CZTS (Cu₂ZnSnS₄) in I-42m, uniaxially strained by +0.75% along [100] by r2SCAN+D3(BJ)-ATM -> strain energy E_s 0.180 meV atom⁻¹, longitudinal stress in uniaxial tension (+) or compression (−) 0.394 GPa
Mo2CrMn3 in R-3m, +0.5% biaxial strain in the (0001) plane by MACE-MPA-0 (machine-learned potential) -> strain energy E_s 0.672 meV atom⁻¹, mean in-plane stress (negative in compression) 1.667 GPa
ordered GaP₀.₂As₀.₆Sb₀.₂ in R3m, uniaxially strained by +1.5% along [11-20] by PET-OMat-S (machine-learned potential) -> strain energy E_s 1.502 meV atom⁻¹, longitudinal stress in uniaxial tension (+) or compression (−) 1.307 GPa
SbSO in I4/mmm, -2% uniaxial strain along [110] by HISS -> strain energy E_s 4.942 meV atom⁻¹, longitudinal stress in uniaxial tension (+) or compression (−) -4.667 GPa
ordered Si₀.₅Ge₀.₅ in P-4m2, uniaxially strained by +3% along [100] by GFN1-xTB (tight binding) -> strain energy E_s 6.286 meV atom⁻¹, longitudinal stress in uniaxial tension (+) or compression (−) 2.811 GPa
B1 indium nitride, +2.25% shear deformation between [110] and [001] by r2SCAN+D3(BJ) -> strain energy E_s 2.703 meV atom⁻¹, shear stress 3.069 GPa
rock-salt tin monoselenide in Fm-3m, uniaxially strained by -3% along [111] by DFT-PBEsol -> strain energy E_s 3.797 meV atom⁻¹, longitudinal stress in uniaxial tension (+) or compression (−) -1.438 GPa
RbCsGeCl₄ in I4mm, uniaxially strained by +1% along [110] by DFT-PBEsol -> strain energy E_s 0.216 meV atom⁻¹, longitudinal stress in uniaxial tension (+) or compression (−) 0.217 GPa
Cd₂Cu₂Ba₂S₅ in C2/m, uniaxially strained by -2% along [001] by DFT-PBEsol -> strain energy E_s 1.921 meV atom⁻¹, longitudinal stress in uniaxial tension (+) or compression (−) -1.447 GPa
Y₄Se₃SCl₄ in Fmm2, +2.25% shear deformation between [100] and [001] by DFT (LDA) -> strain energy E_s 0.252 meV atom⁻¹, shear stress 0.137 GPa
FeCoScGe₂ in I-4m2, -2.25% biaxial strain parallel to (001) by MACE-MPA-0 (machine-learned potential) -> strain energy E_s 5.438 meV atom⁻¹, mean in-plane stress (negative in compression) -2.716 GPa
4H-germanium in P6₃/mmc, +3.6% biaxial strain parallel to (11-20) by optPBE-vdW -> strain energy E_s 23.87 meV atom⁻¹, mean in-plane stress (negative in compression) 3.937 GPa
AuCuF6 in R-3, +1.5% shear strain between [0001] and [11-20] by PET-MAD-S 1.6 (machine-learned potential) -> strain energy E_s 0.327 meV atom⁻¹, shear stress 0.463 GPa
ordered Si₀.₄₃₇₅Ge₀.₅₆₂₅ in P3m1, uniaxially strained by +2.4% along [0001], zero transverse strain by WC -> strain energy E_s 6.847 meV atom⁻¹, longitudinal stress in uniaxial tension (+) or compression (−) 4.189 GPa
niobium diphosphide (NbP₂) in C2/m, uniaxially strained by +3.6% along [010] by optB88-vdW -> strain energy E_s 12.83 meV atom⁻¹, longitudinal stress in uniaxial tension (+) or compression (−) 6.910 GPa
CuCaTeF in P4/nmm, +1.5% biaxial strain in (001), no Poisson relaxation by PBEsol+SOC -> strain energy E_s 3.806 meV atom⁻¹, mean in-plane stress (negative in compression) 2.151 GPa
δ-gallium selenide in P6₃mc, uniaxially strained by +2% along [1-100], zero transverse strain by PET-OMat-S+D3(BJ) (machine-learned potential) -> strain energy E_s 2.725 meV atom⁻¹, longitudinal stress in uniaxial tension (+) or compression (−) 1.743 GPa
Al₃Ir₃TiHf₂Mg₃ in Imm2, +0.75% biaxial strain parallel to (001) by MACE-MPA-0 (machine-learned potential) -> strain energy E_s 0.637 meV atom⁻¹, mean in-plane stress (negative in compression) 0.838 GPa
wurtzite aluminum nitride in P6₃mc, -2.4% biaxial strain in (11-20), no Poisson relaxation by DFT-PBEsol -> strain energy E_s 18.69 meV atom⁻¹, mean in-plane stress (negative in compression) -12.29 GPa
ZrO2 in Pca21, +2.4% shear strain between [001] and [010] by DFT-PBEsol -> strain energy E_s 1.657 meV atom⁻¹, shear stress 1.970 GPa
TaLaBa₂O₆ in R-3, uniaxially strained by +0.8% along [1-100] by DFT-HSE06 (remark: doubtful: a reported test of magnetic order or of stability may not show what is said of it) -> strain energy E_s -0.419 meV atom⁻¹
Mg₂SrH₆ in P-31m, -2.25% biaxial strain in (11-20), no Poisson relaxation by DFT-PBEsol -> strain energy E_s 4.024 meV atom⁻¹, mean in-plane stress (negative in compression) -2.148 GPa
n = 3 Ruddlesden–Popper Ti₃Sr₄O₁₀, +0.5% biaxial strain parallel to (001) by TM -> strain energy E_s 0.531 meV atom⁻¹, mean in-plane stress (negative in compression) 1.641 GPa
Rb2Ga2SiGe in P-6m2, +3% biaxial strain in the (0001) plane by MACE-MPA-0 (machine-learned potential) -> strain energy E_s 14.98 meV atom⁻¹, mean in-plane stress (negative in compression) 2.415 GPa
BiScSb₂Se₂Te₄ in Pm, +0.5% biaxial strain parallel to (010) by vdW-DF-C09 -> strain energy E_s 0.390 meV atom⁻¹, mean in-plane stress (negative in compression) 0.363 GPa
tialite (aluminum titanate), uniaxially strained by +1.2% along [010] by rigid-ion Morse (force field) (remark: doubtful: it relaxed to a cell whose proportions differ from the given one's by over 8%) -> strain energy E_s 0.995 meV atom⁻¹, longitudinal stress in uniaxial tension (+) or compression (−) 2.562 GPa
AlGa₄N₂As₃ in R3m, +1% biaxial strain in (0001), no Poisson relaxation by PET-OMat-S (machine-learned potential) -> strain energy E_s 1.962 meV atom⁻¹, mean in-plane stress (negative in compression) 1.645 GPa
sulfur (S) in P3₂21, uniaxially strained by +1.5% along [0001] by rVV10 (remark: doubtful: it relaxed to a cell whose proportions differ from the given one's by over 8%) -> strain energy E_s 1.975 meV atom⁻¹, longitudinal stress in uniaxial tension (+) or compression (−) 1.818 GPa
ordered Cd₀.₄Zn₀.₆O in Cm, uniaxially strained by -2.4% along [100] by PET-MAD-S 1.6 (machine-learned potential) -> strain energy E_s 2.743 meV atom⁻¹, longitudinal stress in uniaxial tension (+) or compression (−) -2.742 GPa
chalcopyrite MgSiAs2 in I-42d, -0.8% biaxial strain in the (100) plane by PET-OMAD-S+D3(BJ) (machine-learned potential) -> strain energy E_s 0.662 meV atom⁻¹, mean in-plane stress (negative in compression) -0.627 GPa
WSSe in R3m, +1.5% biaxial strain parallel to (0001) by r2SCAN+D3(BJ) -> strain energy E_s 6.999 meV atom⁻¹, mean in-plane stress (negative in compression) 3.901 GPa
Al₂InN₃ in P3m1, uniaxially strained by -3% along [0001] by DFT-PBEsol -> strain energy E_s 11.86 meV atom⁻¹, longitudinal stress in uniaxial tension (+) or compression (−) -10.20 GPa